Simulation summary

- C₈H₂₈F₆N₂O₄V₂ in P-1, No. 2, at 2 GPa: r2SCAN+D3(BJ)+SOC largest local magnetic moment (spin contribution) 1.030 μB, largest magnitude of the atomic orbital moment μL 0.012 μB
- RbCrVCl₆ (rubidium chromium vanadium chloride) in P312, No. 149: v2-sregTM largest local magnetic moment (spin contribution) 3.041 μB